Simulation summary

Within PBEsol+DMFT, LaPdPtGe2 (space group C2) is found to have a highest long-lived on-site d-electron moment in the paramagnetic (PM) phase of 0.011 μ_B, a largest instantaneous d-electron local moment of 0.742 μ_B and a quasi-particle mass in units of the bare band mass of 1.006.

monoclinic PdTe₅ (space group C2/m) (+1% biaxial strain in the (001) plane) was studied in hybrid DFT (HSE06), where its average DOS within approximately ±0.2 eV of the Fermi level equals 0.082 states/eV per atom.

Within hybrid DFT (HSE06), cubic LiNbRuGe (space group F4̄3m) is found to have an electron band mass of 0.35 mₑ.

Within WC, hexagonal close-packed lutecium (+1.5% uniaxial strain along [11-20], other dimensions held) is found to have an average DOS within approximately ±0.2 eV of the Fermi level of 1.735 states/eV per atom and an avg. Fermi velocity vF of 2.905 10⁵ m/s.